Calculated properties

Q: What does hybrid DFT (HSE06) give for a freestanding sheet of SnGeO<sub>2</sub>?
A: The computed electronic band gap is 3.8 eV.